Task: estimate the r2SCAN with semicore states result for an O atom (bonded to 2 In and 2 Zn at 1.97 to 2.09 Å) in amorphous 2:3:1 indium-gallium-zinc oxide (defect-free, quenched sample 1) (remark: such values missed their lab check; a learned potential made the glass).
Answer: quadrupole coupling C_Q of ¹⁷O 2.70 MHz

Task: estimate the GGA-PBEsol result for Sn substituting for Si at the (110) twin boundary in MnP-type NiSi (one solute atom per 0.68 nm²) (remark: not checked against measurements; the fracture surfaces are metastable).
Answer: Rice-Wang change in the work of separation per solute atom (negative if embrittling) (solute left where the cleavage finds it) -1.41 eV

Q: What does ωB97M-V/SMD//B3LYP-D4 with 12 explicit outer waters and a learned potential's vibrations give for the aqueous conversion of [Ta(NO2)(OH)4(H2O)] (octahedral, singlet, ligand bound by 1 O) to [Ta(NO2)(OH)4(H2O)] (pentagonal bipyramidal, singlet, ligand bound by 2 O) (ligand, in any protonation state: nitrite) (remark: not checked against measurements; unsure by about 10 kJ/mol)?
A: The standard Gibbs energy change at 25 °C is 20.0 kJ/mol.

Q: What does PBEsol on rescaled r2SCAN geometries give for a free-standing 1.1 nm thick (100) film of CoSi in P213 (20 atomic layers, both faces Co/Si-terminated and cut 0.87 Å above the next Co/Si layer, with 5.2 F atoms/nm² adsorbed in an ordered layer on the top face) (remark: functionals differ widely on its moments)?
A: The largest atomic magnetic moment is 0.00 μB.

Task: estimate the r2SCAN meta-GGA result for an In atom (with a share of the trapped electrons; neighbours O at 2.04, 2.19, 2.32 and 2.40 Å; nearest metal In at 2.90 Å; 5.04 Å from the defect) at an O vacancy holding one H (charge -1; as H on metal; the missing O was bonded to 3 In; nearest metals In at 2.0 Å, In at 2.2 Å, In at 2.3 Å, Ga at 3.2 Å and Zn at 3.6 Å) in reduced-density amorphous InGaZnO₄ (ρ = 4.75 g cm⁻³) (remark: not checked against measurements; a learned potential made the glass; it may ionize in a larger cell; metals trap two of the electrons, and in HSE06 such forms are almost never as stable as charge +1; without the cell's charged background, about 0.2 eV higher per unit of positive charge; with the core hole its sign may differ).
Answer: initial-state In 1s binding-energy shift (relative to its element's mean in the defect-free film) -0.26 eV and initial-state In 1s binding-energy shift (relative to the same atom without the defect) 0.06 eV

Task: estimate the scalar-relativistic Hartree-Fock result for an isolated Be⁰–Pb⁰ atom pair (lowest electronic state found, head-on collision, by centre-of-mass energy) (remark: not checked against measurements; lacks spin-orbit coupling, which matters here).
Answer: distance of closest approach (at 1 eV) 1.920 Å, distance of closest approach (at 3 eV) 1.736 Å, distance of closest approach (at 10 eV) 1.454 Å, distance of closest approach (at 30 eV) 1.151 Å and distance of closest approach (at 100 eV) 0.854 Å

Task: estimate the ωB97M-V//ωB97X-D3(BJ) result for gaseous La(SH)3 (name: tris(sulfanyl)lanthanum).
Answer: change in the cation's energy on relaxing from the neutral's geometry -1.18 eV and change in the anion's energy on relaxing from the neutral's geometry -0.19 eV

Q: What does LAK on r2SCAN geometries give for an O atom (bonded to 4 Ga; 2.90 Å from the defect) at an O vacancy (charge 0; the missing O was bonded to 3 Ga; nearest metals Ga at 1.6 Å, Ga at 1.6 Å, Ga at 2.3 Å, Ga at 3.3 Å and Ga at 3.7 Å) in amorphous GaZnO_x (Ga/Zn = 5/1) (remark: such values missed their lab check; a learned potential made the glass)?
A: The quadrupole coupling C_Q of ¹⁷O is 2.05 MHz.

Task: estimate the r2SCAN meta-GGA result for the antiphase boundary on (110) in BAs in F-43m (after sliding sideways from the ideal structure).
Answer: expansion normal to the fault 0.004 Å

Task: estimate the GGA-PBEsol result for wurtzite Al₀.₇₅Sc₀.₂₅N containing 16.7 at.% yttrium relative to total cations ((0001) film at -3% biaxial strain, one quasi-random Al28Sc12Y8N48 cell) (remark: the same calculation in r2SCAN+rVV10 missed its lab check).
Answer: optical permittivity perpendicular to c 5.73 and optical permittivity along c 5.91

Task: estimate the harmonic transition-state theory on r2SCAN+rVV10//rev-vdW-DF2 result for the reaction CH3N* → CH2N* + H* on Si-terminated Mo3Si(110) (remark: the same calculation in rev-vdW-DF2 missed its lab check on barriers).
Answer: log10 of the forward rate constant in s⁻¹ (200 °C) 4.4, log10 of the forward rate constant in s⁻¹ (300 °C) 5.8, log10 of the forward rate constant in s⁻¹ (400 °C) 6.8 and log10 of the backward rate constant in s⁻¹ (300 °C, per site at unit coverages) 10.0

Task: estimate the r2SCAN-D4//ωB97X-D3(BJ) result for the gas-phase dissociative ionization e⁻ + SiEt2Cl2 → SiEtCl2⁺ + C2H5 + 2 e⁻ (remark: not checked against measurements).
Answer: thermochemical threshold energy at 0 K 10.69 eV

Task: estimate the rev-vdW-DF2 result for the SiBr₄ adsorbate on a Si/Ti-terminated (131) slab of C54-type TiSi₂ (bulk axes a < b < c) (remark: a pose with a barely broken bond is lower; some starts fell apart, so it may be short-lived).
Answer: shortest bond from adsorbate Br to surface Ti 2.63 Å and longest Br-Si bond length within the adsorbate 2.42 Å

Q: What does HSE06 on r2SCAN+rVV10 geometries give for anatase-phase TiO₂ with 2 Er substituted for Ti and 1 O atom removed in a cell of 12 formula units (lowest arrangement found, stress-free) (remark: the same calculation in r2SCAN+rVV10 missed its lab check; the rutile cell can't hold a distortion that may lower it; these methods wrongly put other TiO2 phases below rutile)?
A: The energy relative to the rutile phase is -98.0 meV per formula unit.

Task: estimate the r2SCAN-D4//ωB97X-D3(BJ) result for the dissociative attachment process e + CBrI₃ → Br⁻ + CI₃ in the gas phase (remark: not checked against measurements).
Answer: thermochemical threshold energy at 0 K -1.35 eV

Q: What does HSE06//r2SCAN+rVV10 give for the reaction HF(g) → HF(surface, split or whole) on initially bare α-quartz SiO2(0001), closed by siloxane bridges, after adsorbing 1.4 HF per nm² (1.44 nm² cell) (remark: not checked against measurements; a rebuilt layer, which a real surface needn't reach)?
A: The mean reaction energy (from zero up to this coverage) is -1.24 eV and the mean reaction energy (from 0.7 per nm² up to this coverage) is -1.23 eV.

Task: estimate the PBEsol ΔSCF on r2SCAN+rVV10 geometries result for hydroxyl-terminated monoclinic ZrO₂ (1̄11) (terminal OH: 2.3 nm⁻², bridging OH: 2.3 nm⁻², H₂O: 2.3 nm⁻²) (remark: its lab check passed, but had no case like this; its calibration, in a metal, may not carry over).
Answer: core-level Zr 3d5/2 binding energy (interior line, about 5 Å deep, from the vacuum level, calibrated to one measured line) 185.86 eV

Q: What does rev-vdW-DF2//r2SCAN+rVV10 give for the reaction SiH2* → Si* + H2(g) (elimination from an adsorbed fragment; the group's H leaves with one of its own H atoms) bridging neighbouring atoms of two dimers in one row (Si and Si) on otherwise uncovered silicon (001) surface with 2×1 periodicity (2.36 nm² cell) (remark: not checked against measurements; the reference surface relaxed to a lower form)?
A: The reaction energy (to the separated products) is 1.09 eV, the reaction energy (to the adsorbed products, before desorption) is 1.06 eV and the desorption energy of the gaseous product is 0.02 eV.

Task: estimate the r2SCAN+rVV10//rev-vdW-DF2 result for the reaction MoCl₅* + B* → MoCl₄* + BCl* on the Mo(321) surface (remark: this method puts whole depositions too far uphill).
Answer: reaction energy (each species adsorbed separately) -0.39 eV

Q: What does DFT-LDA give for Sr-substituted polar orthorhombic HfO₂ with Sr on 3.12% of cation sites and 1.56% of the O sites vacant to compensate it ((001) film at 0% biaxial strain, one quasi-random Hf31SrO63 cell, uniform polarization reversal with the polar and spacer layers swapping roles) (remark: the same calculation in r2SCAN+rVV10 missed its lab check; real films switch at far lower fields)?
A: The intrinsic coercive field from the path's steepest slope (forward) is 16.3 MV/cm and the intrinsic coercive field from the path's steepest slope (backward) is 38.3 MV/cm.

Q: What does PBEsol on r2SCAN geometries give for Ti on In's site at the coherent twin boundary on (111) in InAs in F-43m (a rotation twin, charge +1) (remark: not checked against measurements)?
A: The segregation energy (on the site nearest the fault plane, negative if bound, from the side of the polar fault on which the guest's energy is lower) is -0.056 eV.

Q: What does LAK give for LuSi in Cmcm (r2SCAN structure, axes c < a < b)?
A: The ballistic conductance per area (across the (111) plane) is 0.572 ×10¹⁵ S/m².

Q: What does ωB97M-V//ωB97X-D3(BJ) give for gaseous (CH3)2CHNNNH (remark: not checked against measurements)?
A: The adiabatic ionization energy is 7.14 eV.

Task: estimate the r2SCAN meta-GGA result for a Sb dopant on a Sn site paired with a N dopant on an O site in rutile tin dioxide in P4₂/mnm (charge 0, atom: Sb with 1 N at 1.96 Å and 5 O at 2.03 Å, part of the defect).
Answer: Bader charge of Sb (ground state) 2.95 e